Within ωB97X-D3(BJ), the transition state of the gas-phase abstraction Ni(tmeda)Cl2 + H → Ni(CH3N(CH3)CH2CHN(CH3)CH3)Cl2 + H2 (doublet path; tmeda: tetramethylethylenediamine) (remark: spin-contaminated) is found to have a r(C–H) for the bond being broken of 1.95 Å, a Mayer bond index of the breaking C···H bond of 0.20, a d(H–H) of the forming bond of 0.82 Å and a Mayer bond index of the incipient H–H bond of 0.69. A pair made of a single vacancy and a Li interstitial defect in diamond cubic Si (spin state with total moment 3 μB for defect charge 0 and 2 μB for defect charge -1) was studied in r2SCAN + one-dimensional multiphonon theory with HSE06 coupling (remark: the spin is unsure; from an extrapolated curve; such values missed their lab check badly, and real capture can be far faster), where its direct multiphonon electron capture cross-section at room temperature, charge state 0 equals 8.1e-19 cm². Fe_Cd at the (0001) I2 stacking fault in CdS (P6<sub>3</sub>mc, hexagonal) (net charge +1 e) was studied in r2SCAN, where its Q<sub>Bader</sub>(Fe), site nearest the fault plane equals 1.29 e, its d<sub>NN</sub>(Fe), site closest to fault plane equals 2.311 Å, its Bader charge of Fe far from the fault equals 1.30 e and its shortest interatomic distance to Fe at a site far from the fault equals 2.306 Å. oxygen vacancy with incorporated nitrogen near the interface between amorphous Al<sub>2</sub>O<sub>3</sub> and the amorphous InGa<sub>3</sub>Zn<sub>2</sub>O<sub>8</sub> beneath it (within non-crystalline Al<sub>2</sub>O<sub>3</sub>, 0.4 Å from interface no. 2) was studied in HISS (remark: one site in one model; includes a wider rearrangement of the stack; not checked against measurements), where its energy gain on capture of a free N atom (positive if bound) without change of the charge state +1 equals 5.86 eV. Within r2SCAN, an O atom (bonded to 1 In, 2 Ga and 1 Zn; 3.28 Å from the defect) at an O vacancy (charge 0; the missing O was bonded to 2 Ga and 1 Zn; nearest metals Zn at 1.5 Å, Ga at 1.6 Å, Ga at 2.3 Å, Ga at 2.5 Å and Ga at 3.4 Å) in In-Ga-Zn oxide (amorphous, 2:1:1 metal atomic ratio) (remark: such values missed their lab check; a learned potential made the glass) is found to have a C_Q(¹⁷O) of -1.57 MHz and an electric field gradient asymmetry parameter of 0.61. Within HSE06 on r2SCAN geometries, an In atom (neighbours O at 2.16, 2.16, 2.17, 2.22, 2.22 and 2.24 Å; nearest metal Ga at 3.05 Å; 5.52 Å from the defect) at an O vacancy holding one H (charge 0; as H on metal; the missing O was bonded to 2 In, 1 Ga and 1 Zn; nearest metals In at 1.6 Å, Ga at 2.3 Å, Zn at 2.3 Å, In at 2.4 Å and Ga at 3.4 Å) in a-InGaZnO<sub>4</sub> (cooling rate 3 K/ps) (remark: not checked against measurements; a learned potential made the glass; it may ionize in a larger cell; this method's Ga and In couplings were 30 to 70% too small in two measured radicals; the isotropic part lacks core polarization; this form is never the stable one in HSE06) is found to have an isotropic hyperfine parameter a for In-115 of 81.8 MHz, a principal hyperfine parameter A<sub>ii</sub> of ¹¹⁵In (smallest in magnitude) of 81.2 MHz, a principal hyperfine parameter A<sub>ii</sub> of ¹¹⁵In (second largest in magnitude) of 81.3 MHz and an A<sub>max</sub>(¹¹⁵In) (hyperfine principal value of largest magnitude) of 82.9 MHz. Within HISS, S on O's site in monoclinic HfO2 (P21/c) (on the O site with 3 Hf neighbours at a mean 2.08 Å, net spin 0 μB at charge 0 and 1 μB at charge -1) (remark: the host also self-traps holes; such values missed their lab check) is found to have a vertical emission energy for radiative hole capture at charge state -1 of 5.35 eV. atomic P adsorbed on Mo/N-terminated β-Mo2N(001) was studied in r2SCAN+rVV10//rev-vdW-DF2 (remark: the same calculation in rev-vdW-DF2 missed its lab check), where its formation energy referenced to gas-phase PH<sub>3</sub> and H<sub>2</sub> equals -2.60 eV. One He atom in Ga<sub>2</sub>O<sub>3</sub> (amorphous) (lowest-energy interstitial site of one cell, centre 2.43 Å from the nearest pristine host atom, shortest contact with the host He···O 2.50 Å) was studied in rev-vdW-DF2 on r2SCAN+rVV10 geometries (remark: not checked against measurements; a learned potential made the glass), where its E<sub>sol</sub> (vs. free gas, < 0 if bound) equals 0.16 eV. Within LDA on r2SCAN+rVV10 geometries, the B–Sc pair replacing two host Al atoms at the 180° domain wall lying in the (11-20) plane of wurtzite (P6_3mc) AlN (armchair inversion domain wall, net defect charge 0, positions (0.333, 0.667, 0) and (-0.333, 0.333, -0.5) in the non-polar parent unit cell, 107 Å² of wall per defect pair) (remark: not checked against measurements) is found to have an E<sub>b</sub> to the domain wall (positive if attractive) of 0.108 eV and an unsigned energy difference of the defect between the two domains of 0.089 eV. Within ωB97M-V//r2SCAN+rVV10, HfCl4 adsorbed on a full inhibitor layer of tris(dimethylamino)(methyl)silane (bound by SiMe(NMe2)3 + H* → SiC5H15N2* + C2H7N; 1.4 per nm²) on amorphous SiO<sub>2</sub> with 4.1 OH/nm² (1.45 nm² surface unit cell) (remark: not checked against measurements; one patch of a glass that a learned potential made; the slab has a lower form) is found to have a molecular adsorption energy (negative if bound) of -0.95 eV. Mn-doped Σ3 (111)[1-10] symmetric tilt grain boundary of fcc Rh (1 solute atom per 0.75 nm²) was studied in r2SCAN (remark: not checked against measurements; the host has moments that may be an artifact), where its segregation energy to the free surface, referenced to a substitutional solute in bulk Rh, most favourable site on either fracture surface (negative favours segregation) equals -0.27 eV. Within DLPNO-CCSD(T)/CBS//B3LYP-D4 plus ωB97M-V/SMD solvation, the aqueous cleavage of the Si-O bond of Si(OH)3-OH by OH⁻ (3 added explicit waters, c(etchant) = 1 mol/L, along the associative path) (remark: this method missed its lab check) is found to have a largest free energy barrier at 25 °C measured from the reactants or any preceding minimum of 51.5 kJ/mol and a decadic logarithm of the Eyring–Polanyi rate per bond in s⁻¹ at 25 °C with etchant at 1 mol dm⁻³ of 3.8. initially bare Ge(100), with buckled dimers (p(2×2)), after adsorbing 3.1 Br per nm² (1.28 nm² cell) was studied in RPBE//r2SCAN+rVV10 (remark: r2SCAN+rVV10 missed its lab check on level shifts), where its vacuum level offset between the modified and unmodified surfaces (modified minus unmodified), referenced to the bulk-like region of the slab equals 0.75 eV. Within transition-state theory on optB88-vdW//r2SCAN+rVV10, the reaction Ru(tmm)(CO)3 → C7H5O3Ru* + H* (by C-H scission; Ru(tmm)(CO)3 = tricarbonyl(trimethylenemethane)ruthenium) at a full inhibitor layer of ethanol (bound by EtOH → C2H5O* + ½ H2; 4.2 per nm²) on bare Pt(111) (1.67 nm² cell, gas at 10 Pa) (remark: not checked against measurements; the reference layer relaxed to a lower form; with estimated vibrations) is found to have a log10(k/s⁻¹) from the adsorbed state at 250 °C of -6.5. Within B2GP-PLYP-D3(BJ)//ωB97X-D3(BJ), the gas-phase dissociative ionization e⁻ + Mo(CO)4(CNMe) → Mo(CO)3(CNMe) + CO⁺ + 2 e⁻ (CNMe: methyl isocyanide) (remark: not checked against measurements) is found to have a 0 K thermochemical limit for the reaction of 15.70 eV.